First-principles data

Ti6O(0001) (P-31c)/SnS2(0001) (P-3m1) interface by r2SCAN+rVV10 (remark: this method failed a lab check: work of separation) -> interfacial work of separation 3.97 J/m^2
Hf2Si(101) (I4/mcm)/MoS2(0001) (P63/mmc) interface by r2SCAN+rVV10 (remark: this method failed a lab check: work of separation) -> interfacial work of separation 1.14 J/m^2
Cmcm NiB(110) on Pnma YScO3(001) by r2SCAN+rVV10 (remark: this method failed a lab check: work of separation) -> interfacial work of separation 1.67 J/m^2
PtSi(101) (Pnma)/Ag2O3(110) (Fdd2) interface by r2SCAN+rVV10 (remark: this method failed a lab check: work of separation) -> interfacial work of separation 4.83 J/m^2
Ta3I7(110) (Cmce)/NbBO4(100) (I41/amd) interface by r2SCAN+rVV10 -> interfacial work of separation 0.18 J/m^2, d_min (film–substrate) 2.81 Å, interface dipole barrier -0.44 eV
P-4m2 InGaP2(100) [zincblende (110)] on R-3c AlF3(10-14) by r2SCAN+rVV10 -> interfacial work of separation 0.68 J/m^2, d_min (film–substrate) 1.99 Å, interface dipole barrier -1.74 eV
ZrN(100) (Fm-3m)/Nb5B6(010) (Cmmm) interface by r2SCAN+rVV10 -> interfacial work of separation 5.57 J/m^2, d_min (film–substrate) 2.21 Å, contact potential difference Φ(ZrN) − Φ(Nb5B6) -1.93 eV
CoSi(110) (P213)/RbErS2(10-14) (R-3m) interface by r2SCAN+rVV10 (remark: this method failed a lab check: work of separation) -> interfacial work of separation 0.73 J/m^2
P4/mmm TiAl(101) on Pm-3m CoGa(110) by r2SCAN+rVV10 -> interfacial work of separation 3.52 J/m^2, d_min (film–substrate) 2.37 Å, contact potential difference Φ(TiAl) − Φ(CoGa) -0.60 eV
Re(0001) bonded to KBr(110) by r2SCAN+rVV10 (remark: this method failed a lab check: a work of adhesion's change between two substrates) -> interfacial work of separation 0.55 J/m^2, work of adhesion (limited to the metal's work of cohesion) 0.55 J/m^2, contact angle 146 degrees
V2AlC(0001) (P63/mmc)/Dy2O3(110) (Ia-3) interface by r2SCAN+rVV10 (remark: this method failed a lab check: work of separation) -> interfacial work of separation 1.58 J/m^2
Hf3Ge(110) (P42/n)/LaAlO3(10-14) (R-3c) interface by r2SCAN+rVV10 (remark: this method failed a lab check: work of separation) -> interfacial work of separation 2.55 J/m^2